First-principles data

When Y2NiAg (Amm2) (+4.5% shear strain between [001] and [100]) is calculated with DFT-HSE06, the frequency of the lowest Γ-point optical mode (negative values denote imaginary frequencies) is 85.49 cm^-1.
When Zr₄SnC₂Se (P6̄m2) is calculated with DFT-PBEsol, the E_form is -1.11 eV per atom.
We ran PET-OMAD-S (machine-learned potential) on Nb₂Ge (P6̄2m) and found that its VRH shear modulus G is 65.20 GPa, its E_Hill is 173.8 GPa, its elastic stiffness constant C11 is 257.7 GPa, its elastic stiffness constant C12 is 148.8 GPa, its elastic stiffness constant C13 is 128.2 GPa and its elastic stiffness constant C33 is 241.1 GPa.
We ran vdW-DF-C09 on MoIr₃ (P6₃/mmc) (remark: doubtful: it includes the strain energy of another functional's geometry) and found that its E_form is -0.36 eV per atom.
We ran PET-OMAD-S (machine-learned potential) on Ru2CuAl (P4/mmm) and found that its VRH shear modulus G is 87.22 GPa, its E_Hill is 230.7 GPa, its elastic stiffness constant C11 is 382.5 GPa, its elastic stiffness constant C12 is 78.63 GPa, its elastic stiffness constant C13 is 189.1 GPa and its elastic stiffness constant C33 is 267.9 GPa.
We ran PET-OMat-S (machine-learned potential) on FePtCu₂ (P4mm) and found that its elastic stiffness constant C44 is 98.47 GPa, its Poisson's ratio (Hill) is 0.305, its aggregate compressional wave velocity VP is 4.603 km s⁻¹, its aggregate shear-wave velocity VS is 2.440 km s⁻¹ and its θD from the mean sound velocity is 345.9 K.
We ran DFT-r2SCAN on Ti₄C (I4₁/amd) and found that its ρ_calc is 4.715 g/cm³, its mean nearest-neighbour (NN) spacing is 2.165 angstrom, its unit-cell parameter a is 6.965 angstrom, its c is 5.910 angstrom and its Ti-site bond distance averaged over the first neighbor shell is 2.165 angstrom.
We ran DFT-PBEsol on AgAu₂TeSe₃Br (Cm) and found that its E_form is 0.00 eV per atom.
We ran optB86b-vdW on Pb₃SnS₄ (Amm2) (ε_biax = +1.6% in the (001) plane, all other strains zero) and found that its strain energy per atom is 5.337 meV atom⁻¹ and its ⟨σ∥⟩ (tension positive) is 2.093 GPa.
We ran PBEsol+DMFT on MoF₅ (molybdenum pentafluoride) (C2/c) and found that its largest screened d-shell local moment in the paramagnetic phase is 0.910 μ_B and its maximum equal-time d-shell moment is 1.505 μ_B.
We ran r2SCAN+rVV10 on SrLa₂SnO₆ (R3) and found that its volume is 15.5 Å3/atom.
We ran DFT-PBEsol on ordered Sr₀.₅Ca₁.₅Pb₃Ga (R3m) (remark: without LO-TO splitting) and found that its highest Γ-point phonon frequency is 154 cm^-1.
We ran DFT-HSE06 on antiperovskite manganese copper nitride (Pm3̄m) (remark: not the ground state) and found that its net magnetic moment μ is 2.24 μ_B/atom.
When Mg₂Hg₅S₇ (R3m) is calculated with r2SCAN+rVV10+SOC, the volume is 24.5 Å3/atom.
We ran DFT-PBEsol on ordered In₀.₅Ga₀.₅P₀.₅Sb₀.₅ (Pmn2₁) and found that its E_form is -0.14 eV per atom.
We ran rev-vdW-DF2 on BaAu₂GaGe (F222) and found that its volume is 23.6 Å3/atom.
When Ba₂ZrGeO₆ (Fm3̄m) (using the Ba₂ZrSnO₆ cell parameters) is calculated with DFT-HSE06, the calculated lowest direct bandgap is 4.623 eV.
When InAl₂NAs₂ (P3m1) ((0001) plane strained biaxially by -3%) is calculated with SCAN0, the volume is 18.7 Å3/atom.
When ordered AgI₀.₂₅Cl₀.₂₅Br₀.₅ (I4̄) is calculated with DFT-PBEsol, the volume is 29.1 Å3/atom.
When bct silicon (I4/mmm) (+1.5% strain along [001], no Poisson relaxation) is calculated with EV93, the calculated band gap is 0.53 eV. Measurements on unstrained Si (diamond structure, Fd-3m) find a band gap of 1.12 eV.
We ran CHGNet 0.3.0 (machine-learned potential) on Ga₅N₃As₂ (R3m) ((101̄0) plane strained biaxially by -1%) (remark: without LO-TO splitting) and found that its highest Γ-point phonon frequency is 509 cm^-1.
We ran DFT (LDA) on ScTaO₄ (scandium tantalate) (I4₁md) (remark: doubtful: it includes the strain energy of another functional's geometry) and found that its E_form is -3.57 eV per atom.
We ran DFT-HSE06 on LiAgS (F4̄3m) and found that its calculated band gap is 1.59 eV.
When ordered Ga₀.₂Al₀.₈P₀.₈As₀.₂ (R3m) is calculated with DFT-r2SCAN, the hole eff. mass (directional harmonic avg.) is 0.354 m0.